Computed values

Q: What does HSE06 give for Mg2CdPd3Zn2 [Immm]?
A: The formation energy is -0.63 eV atom⁻¹.